Computed values

Calculations on Zr3TaN4 (P4/mmm) with PBEsol yield a net magnetic moment of 0.0 μB/atom. Calculations on Bi4Cu4S9 (Pnma) with r2SCAN yield a net magnetic moment of 0.0 μB/atom. With r²SCAN+rVV10, we obtain for GaCuK<sub>2</sub>As<sub>2</sub> (P4<sub>2</sub>/m, No. 84) a net magnetic moment of 0.0 μB/atom. Calculations on ZrScC (P4/nmm, No. 129) with r2SCAN (remark: the magnetic order is undecided) yield a net magnetic moment of 0.2 μB/atom. With r2SCAN, we obtain for Nb<sub>2</sub>Ta<sub>2</sub>Si<sub>2</sub>C<sub>3</sub> (P6<sub>3</sub>/mmc, No. 194) a net magnetic moment of 0.0 μB/atom. With PBEsol, we obtain for Os<sub>2</sub>GeSi<sub>2</sub> (Pbcn, No. 60) a net magnetic moment of 0.0 μB/atom. With r2SCAN, we obtain for Ta<sub>49</sub>Si<sub>23</sub> (P422, No. 89) a net magnetic moment of 0.0 μB/atom. With HSE06+D3, we obtain for Mo<sub>6</sub>CsO<sub>16</sub>F<sub>5</sub> (C2, No. 5) a net magnetic moment of 0.0 μB/atom. Calculations on Sr<sub>2</sub>RbI<sub>5</sub> (I4/mcm, No. 140) with PBEsol yield a net magnetic moment of 0.0 μB/atom. With r2SCAN, we obtain for Sn<sub>3</sub>V (P4<sub>2</sub>/mnm, No. 136) a net magnetic moment of 0.0 μB/atom. With r²SCAN+rVV10, we obtain for Rb2Co3Ga13 (Pmma) a net magnetic moment of 0.0 μB/atom. With r²SCAN+rVV10, we obtain for Cs2SiCl4 (Pnma) a net magnetic moment of 0.0 μB/atom. Calculations on ScSe<sub>3</sub> (P2<sub>1</sub>/m, No. 11) with rev-vdW-DF2 yield a net magnetic moment of 0.0 μB/atom. Calculations on PdThTb (P4<sub>2</sub>/mcm, No. 132) with r2SCAN (remark: 4f moments left out; the magnetic order is undecided) yield a net magnetic moment of 0.1 μB/atom. Calculations on GdLi<sub>3</sub>I<sub>6</sub> (C2/m, No. 12) with r2SCAN (remark: the magnetic order is undecided) yield a net magnetic moment of 0.7 μB/atom. With r²SCAN+rVV10, we obtain for Sc<sub>13</sub>TlTe<sub>20</sub> (C2/m, No. 12) a net magnetic moment of 0.0 μB/atom.